First-principles data

| Compound | Space group | System | Theory | Result |
|---|---|---|---|---|
| Ca3Pd2Ga9 | Immm | face: (0 1 0) | r2SCAN+rVV10 | E$_{surf}$ of the energetically most favourable (010) termination 1.07 J/m2; work function of the most stable (010) termination 2.88 eV |
| Hf$_2$ZrAs | Cmcm | face: (0 1 0) | DFT (r2SCAN) | E$_{surf}$ of the energetically most favourable (010) termination 1.72 J/m2 |